Crystal, Space group, Method, Remark, Energy of formation [eV per atom], experiment
CsNaCl2, P4/nmm, optPBE-vdW, -, -2.10, -
Au5InAl4, P4/mmm, r2SCAN+SOC, -, -0.24, -
CdZn4Se2Te3, R3m, HSE06, -, -0.69, -
Ag3PS4, Pmn2_1, HSE06, -, -0.29, -
LaYRhPd, Amm2, r2SCAN+rVV10, -, -0.83, -
BeHg2Cd2S5, Imm2, HSE06, -, -0.58, -
LuZrPSe, R3m, HSE06, doubtful: it includes the strain energy of another functional's geometry, -1.65, -
HfSnSe2Te2, P3m1, rVV10, -, -0.57, -
L10 VRh, -, MACE-MPA-0 (machine-learned potential), -, -0.37, -
MnZn3Te4, P-42m, PET-OMat-S+D3(BJ) (machine-learned potential), -, -0.31, -
FrScO2, P63/mmc, r2SCAN, -, -2.67, -
Ti2MnVPt4, Cmmm, AM05, doubtful: it includes the strain energy of another functional's geometry, -0.68, -
HfSe2, Pca2_1, r2SCAN, -, -1.35, -
Ag2CuSbSe4, I-4, r2SCAN, -, -0.19, -
Al4O4I3Br, Cm, LDA, doubtful: it includes the strain energy of another functional's geometry, -2.25, -
AgInTe2, P-4m2, LDA, -, -0.21, "AgInTe2 (I-42d): formation enthalpy -123 kJ/mol, or -0.3187 eV/atom"